First-principles data

crystal & symmetry & case & theory & result \\
\hline
orthorhombic GeSe & - & Mg-for-Ge substitution & DD-RSH-CAM & nearest-neighbour distance d$_{NN}$ of Mg (neighbour: Se), charge 0 2.58 Å; magnesium displacement from the lattice site in the 0 charge state 0.47 Å \\
2H-MoSe$_{2}$ & - & Mg-for-Mo substitution & r²SCAN+rVV10 & nearest-neighbour distance d$_{NN}$ of Mg (neighbour: Se), charge 0 2.61 Å; magnesium displacement from the lattice site in the 0 charge state 0.01 Å \\
zinc-blende ZnSe & F-43m & interstitial Mg & DD-RSH-CAM & nearest-neighbour distance d$_{NN}$ of Mg (neighbour: Se), charge +2 2.47 Å \\
γ-InSe & - & Mg interstitial defect & HSE & nearest-neighbour distance d$_{NN}$ of Mg (neighbour: Se), charge +2 2.76 Å \\